First-principles data

At the PBE level, Pt6Ge2Si (P-6) shows an energy of formation of -0.43 eV per atom.

According to PBEsol, Al2CoCu (P4/mmm) (+1.6% uniaxial strain along [110]) has a volume of 12.1 Å³ per atom.

At the PET-OMAD-S (machine-learned potential) level, InGaNSb (Pmc21) (-2% uniaxial strain along [001]) shows a volume of 20.8 Å³ per atom.

According to HSE03, calcite-type chromium(III) borate has a calculated band gap of 4.00 eV.

At the MACE-MPA-0 (machine-learned potential) level, Ba2ScTaO6 (Amm2) shows an energy of formation of -3.28 eV per atom.

According to PET-OMAD-S (machine-learned potential), InGa3Al2P6 (Cm) (+2.4% biaxial strain in the (100) plane) has a volume of 21.8 Å³ per atom.

At the BLYP+D3(BJ) level, Ba2MgBr6 (P-3m1) shows a calculated band gap of 2.79 eV.

At the PET-OMat-S (machine-learned potential) level, GaAl2BN4 (P3m1) shows an energy of formation of -0.92 eV per atom.